DFT results

Task: estimate the PBE result for In$_{2}$GaV$_{2}$Sb$_{5}$ (space group Imm2).
Answer: formation energy 0.18 eV per atom

Task: estimate the PBE+D3(BJ) result for TaPtTe$_{4}$ (space group P2/m).
Answer: formation energy -0.21 eV per atom

Q: What does PET-OMat-S (machine-learned potential) give for Pd$_{3}$Cu$_{3}$Sb$_{2}$ (space group Pmm2)?
A: The formation energy is -0.20 eV per atom.

Q: What does PBE+U give for Sr4Co6O13 (space group Fmm2)?
A: The formation energy is -1.93 eV per atom.

Q: What does SevenNet-l3i5 (machine-learned potential) give for PtCd2Zn (space group P4/mmm)?
A: The formation energy is -0.18 eV per atom.

Task: estimate the PBE+U result for FeHfF$_{7}$ (space group P2$_{1}$/m).
Answer: formation energy -3.41 eV per atom

Q: What does PET-OMat-S (machine-learned potential) give for CoPdGeSi (space group P2$_{1}$)?
A: The formation energy is -0.30 eV per atom.

Q: What does PBE give for ErNi₆Si₆ (space group P6/mmm, no. 191)?
A: The formation energy is -0.55 eV per atom.

Q: What does PBE give for CdSnO$_{2}$ (space group P4mm) (remark: doubtful: it includes the strain energy of another functional's geometry)?
A: The formation energy is -0.92 eV per atom.

Q: What does PET-OMat-S (machine-learned potential) give for Ru$_{2}$NiAl$_{3}$ (space group Pmmm)?
A: The formation energy is -0.70 eV per atom.

Task: estimate the r²SCAN+rVV10 result for GeIn$_{2}$Te$_{4}$ (space group R3m).
Answer: formation energy -0.28 eV per atom

Task: estimate the PET-MAD-S 1.6 (machine-learned potential) result for Ta$_{3}$Ga$_{2}$ (space group P4/mbm).
Answer: formation energy -0.35 eV per atom